Simulation summary

Q: What does DFT (PBE) give for the (100) surface of Ti2GeSi3 [C2] (8.5 Å film)?
A: The surface energy is 1.7 J/m2.

Task: estimate the SevenNet-0 (machine-learned potential) result for the (100) surface of PtCuAl4 [I422] (6.1 Å film).
Answer: surface energy 1.1 J/m2

Q: What does DFT (r2SCAN) give for the (100) surface plane of WTiO4 [Pmma] (7.9 Å thick film) (remark: doubtful: it includes the strain energy of another functional's geometry)?
A: The surface energy is 1.1 J/m2.

Task: estimate the DFT (PBE) result for the (001) surface plane of rock-salt lutetium bismuthide (15.6 Å thick film).
Answer: surface energy 0.5 J/m2

Q: What does rSCAN give for the (11-20) surface plane of CuInSTe [R3m] (6.3 Å thick film) (remark: doubtful: it includes the strain energy of another functional's geometry)?
A: The surface energy is 0.3 J/m2.

Q: What does revPBE give for the (0001) surface of beta-MoSi2 [P6222] (11.0 Å film) (remark: doubtful: it includes the strain energy of another functional's geometry)?
A: The surface energy is 1.9 J/m2.

Q: What does DFT (PBEsol) give for the (11-20) surface plane of lithium bismuthate [R-3c] (5.4 Å thick film)?
A: The surface energy is 1.0 J/m2.

Q: What does SevenNet-l3i5 (machine-learned potential) give for the (11-20) surface of MnZnOTe [P3m1] (3.9 Å film)?
A: The surface energy is 0.0 J/m2.